bixbyite In2O3 (Ia-3), Al on In's site next to Mo on In's site, charge +1, spin 1, on the In site with 6 O at a mean 2.18 Å and the In site with 6 O at a mean 2.19 Å, about C1 symmetry, nucleus: In with 6 O at 2.12 to 2.26 Å, 3.3 Å from the atom with the most spin / r²SCAN on HSE06 geometries / CQ(¹¹⁵In) 137 MHz / site spin magnetisation (Voronoi-cell integration) 0.011 electrons